Compound; Case; Functional; Remark; Quadrupole coupling C_Q of ¹⁷O [MHz]; Field-gradient asymmetry η
a-InGaZnO4 at a low density of 4.75 g/cm³; "O atom (bonded to 1 In, 1 Ga and 2 Zn; 3.20 Å from the defect) at an O vacancy (charge 0; the missing O was bonded to 1 In, 1 Ga and 2 Zn; nearest metals Zn at 2.1 Å, Ga at 2.2 Å, In at 2.3 Å, Zn at 2.4 Å and Zn at 3.0 Å)"; r²SCAN; "such values missed their lab check; a learned potential made the glass"; 3.64; 0.14